Calculated properties

- Pt2CuAl6 (Immm), neutral Al-on-Pt antisite, 36-atom cell: r2SCAN mean radial shift ⟨Δr⟩ of the defect's first neighbours (negative if inward) 0.086 Å, largest displacement of a host atom 0.104 Å
- WMo2S3Se3 (P3m1), neutral Se vacancy (site 2 of 3), 36-atom cell: r²SCAN+D3(BJ) mean radial shift ⟨Δr⟩ of the defect's first neighbours (negative if inward) -0.051 Å, largest displacement of a host atom 0.061 Å
- trigonal Ba3 Cu2 Mg2 Sb4 (P-3m1, No. 164), V_Cu (q = 0) center, 44-site supercell: r2SCAN mean radial shift ⟨Δr⟩ of the defect's first neighbours (negative if inward) 0.082 Å, largest displacement of a host atom 0.082 Å
- orthorhombic Ag1 O3 Pd1 (Cmmm, No. 65), Ag_Pd (q = 0) center, 30-site supercell: r2SCAN mean radial shift ⟨Δr⟩ of the defect's first neighbours (negative if inward) 0.137 Å, largest displacement of a host atom 0.227 Å
- triclinic As4 Ga6 In1 Sb3 (P1, No. 1), Sb_As (q = 0) center (site 1 of 4), 28-site supercell: r2SCAN mean radial shift ⟨Δr⟩ of the defect's first neighbours (negative if inward) 0.132 Å, largest displacement of a host atom 0.155 Å
- tetragonal Hf2 La1 Pd9 (P4/mmm, No. 123), La_Pd (q = 0) center (site 3 of 4), 24-site supercell: r2SCAN mean radial shift ⟨Δr⟩ of the defect's first neighbours (negative if inward) 0.085 Å, largest displacement of a host atom 0.151 Å
- WTi2SnS8 (C2/m), neutral Sn-on-Ti antisite, 36-atom cell: r2SCAN mean radial shift ⟨Δr⟩ of the defect's first neighbours (negative if inward) 0.103 Å, largest displacement of a host atom 0.329 Å
- Zn7S5SeTe (R3m), neutral S vacancy (site 5 of 5), 42-atom cell: r2SCAN mean radial shift ⟨Δr⟩ of the defect's first neighbours (negative if inward) -0.228 Å, largest displacement of a host atom 0.691 Å
- tetragonal Hf1 In4 Pd5 (P4/mmm, No. 123), V_In (q = 0) center (next to 6 In and 8 Pd), 40-site supercell: r2SCAN mean radial shift ⟨Δr⟩ of the defect's first neighbours (negative if inward) -0.005 Å, largest displacement of a host atom 0.245 Å
- tetragonal Bi5 Pt1 Sr8 (I-4, No. 82), V_Bi (q = 0) center (site 1 of 2), 28-site supercell: r2SCAN mean radial shift ⟨Δr⟩ of the defect's first neighbours (negative if inward) 0.131 Å, largest displacement of a host atom 0.210 Å
- ZrV6Sn4 (C2/m), neutral Sn vacancy (12-fold site), 33-atom cell: r2SCAN mean radial shift ⟨Δr⟩ of the defect's first neighbours (negative if inward) -0.002 Å, largest displacement of a host atom 0.174 Å
- trigonal Cu1 Ga1 Mg3 Y3 Zn1 (P3, No. 143), V_Y (q = 0) center, 27-site supercell: r2SCAN mean radial shift ⟨Δr⟩ of the defect's first neighbours (negative if inward) -0.015 Å, largest displacement of a host atom 0.186 Å
- hexagonal Cu2 Hf3 Zn3 (P-62m, No. 189), V_Cu (q = 0) center, 24-site supercell: r2SCAN mean radial shift ⟨Δr⟩ of the defect's first neighbours (negative if inward) -0.050 Å, largest displacement of a host atom 0.122 Å
- tetragonal Ge1 Pt9 Ti2 (P4/mmm, No. 123), V_Ti (q = 0) center, 24-site supercell: r2SCAN mean radial shift ⟨Δr⟩ of the defect's first neighbours (negative if inward) -0.013 Å, largest displacement of a host atom 0.327 Å
- Ga2AlPAs2 (P3m1), neutral Ga vacancy (site 1 of 4), 48-atom cell: r2SCAN mean radial shift ⟨Δr⟩ of the defect's first neighbours (negative if inward) -0.111 Å, largest displacement of a host atom 0.150 Å
- triclinic Ag1 Al3 Ga4 (P-1, No. 2), V_Ga (q = 0) center (12-fold site), 32-site supercell: PBEsol mean radial shift ⟨Δr⟩ of the defect's first neighbours (negative if inward) -0.134 Å
- trigonal Mg1 Mo2 N4 Zn1 (P-3m1, No. 164), V_Mo (q = 0) center, 32-site supercell: r2SCAN mean radial shift ⟨Δr⟩ of the defect's first neighbours (negative if inward) 0.112 Å, largest displacement of a host atom 1.270 Å
- Ba3Ga2 (P4/mbm), neutral Ba vacancy (15-fold site), 40-atom cell: r2SCAN mean radial shift ⟨Δr⟩ of the defect's first neighbours (negative if inward) -0.049 Å, largest displacement of a host atom 0.522 Å
- monoclinic Hg1 Na1 Se1 (C2/m, No. 12), V_Hg (q = 0) center, 24-site supercell: r2SCAN (remark: doubtful: the cell, or its vacuum, may be too small for this result) mean radial shift ⟨Δr⟩ of the defect's first neighbours (negative if inward) 0.506 Å, largest displacement of a host atom 0.864 Å
- tetragonal Al1 Cu3 Ti4 (P4mm, No. 99), V_Ti (q = 0) center (site 4 of 4), 32-site supercell: r2SCAN mean radial shift ⟨Δr⟩ of the defect's first neighbours (negative if inward) -0.066 Å, largest displacement of a host atom 0.239 Å
- monoclinic Co2 Hf2 In5 Zr2 (P2/m, No. 10), In_Hf (q = 0) center, 33-site supercell: r2SCAN mean radial shift ⟨Δr⟩ of the defect's first neighbours (negative if inward) 0.094 Å, largest displacement of a host atom 0.143 Å
- Se2S (P21), neutral S-on-Se antisite (site 1 of 2), 48-atom cell: r²SCAN+D3(BJ) mean radial shift ⟨Δr⟩ of the defect's first neighbours (negative if inward) -0.066 Å, largest displacement of a host atom 0.091 Å
- orthorhombic Si1 Sn1 (Imm2, No. 44), V_Sn (q = 0) center (site 3 of 5), 30-site supercell: r2SCAN (remark: doubtful: a label or description may not fit the structure that was computed) mean radial shift ⟨Δr⟩ of the defect's first neighbours (negative if inward) -0.632 Å, largest displacement of a host atom 2.213 Å
- orthorhombic Ge13 Sn1 (Imm2, No. 44), V_Ge (q = 0) center (site 1 of 7), 28-site supercell: r2SCAN mean radial shift ⟨Δr⟩ of the defect's first neighbours (negative if inward) -0.567 Å, largest displacement of a host atom 2.219 Å
- trigonal La1 Mg1 Ni2 Si2 (P-3m1, No. 164), Mg_La (q = 0) center, 24-site supercell: r2SCAN mean radial shift ⟨Δr⟩ of the defect's first neighbours (negative if inward) -0.032 Å, largest displacement of a host atom 0.159 Å
- monoclinic Ba3 Sb3 Y1 (C2/c, No. 15), V_Y (q = 0) center, 28-site supercell: r2SCAN mean radial shift ⟨Δr⟩ of the defect's first neighbours (negative if inward) 0.273 Å, largest displacement of a host atom 0.672 Å
- orthorhombic As1 Nb8 P7 (Cmm2, No. 35), As_Nb (q = 0) center (site 2 of 5), 32-site supercell: r2SCAN mean radial shift ⟨Δr⟩ of the defect's first neighbours (negative if inward) 0.074 Å, largest displacement of a host atom 0.099 Å
- cubic Au1 Cu4 Rh1 (F-43m, No. 216), Au_Cu (q = 0) center, 24-site supercell: r2SCAN mean radial shift ⟨Δr⟩ of the defect's first neighbours (negative if inward) 0.073 Å, largest displacement of a host atom 0.087 Å
- triclinic Cd1 Pb3 Se6 Sn2 (P1, No. 1), Cd_Pb (q = 0) center (site 3 of 3), 24-site supercell: HSE06 mean radial shift ⟨Δr⟩ of the defect's first neighbours (negative if inward) -0.101 Å, largest displacement of a host atom 0.414 Å
- cubic Fe3 Li1 O12 Sr4 (Im-3m, No. 229), V_O (q = 0) center (next to 2 Fe), 40-site supercell: r2SCAN mean radial shift ⟨Δr⟩ of the defect's first neighbours (negative if inward) 0.097 Å, largest displacement of a host atom 0.230 Å
- La2Cu3AuAs4 (P-4m2), neutral As vacancy (site 1 of 3), 40-atom cell: PBEsol mean radial shift ⟨Δr⟩ of the defect's first neighbours (negative if inward) -0.029 Å, largest displacement of a host atom 0.154 Å
- Sr2Pd4CuSi3 (P-4m2), neutral Cu-on-Si antisite (5-fold site), 30-atom cell: r2SCAN mean radial shift ⟨Δr⟩ of the defect's first neighbours (negative if inward) 0.136 Å, largest displacement of a host atom 0.342 Å